Compound; Space group; Case; Theory; Remark; Surface energy σ [J/m²]
Hf5NbFe4 (101) surface; #123; film 9.2 angstroms in thickness; PET-OMat-S (machine-learned potential); -; 2.35
HfAuAg (100) surface; #129; film 6.9 angstroms in thickness; hybrid DFT (HSE06); doubtful: it includes the strain energy of another functional's geometry; 1.60